[DD-PBE0 on HSE06 geometries] monoclinic HfO₂ (P2₁/c), complex of interstitial H and a Zr substitutional on Hf, charge 0, spin 1/2, about C1 symmetry, nucleus: O with 3 Hf at 2.13 to 2.21 Å and 1 Zr at 2.21 Å, 2.21 Å from the atom with the most spin (remark: this charge is never the stable one): ¹⁷O A_iso = -0.98 MHz, electron–nuclear dipolar coupling constant T for ¹⁷O (A∥ = A_iso + 2T) = -2.97 MHz, e²qQ/h for ¹⁷O = -0.88 MHz, net spin within the atom's Voronoi cell = 0.038 electrons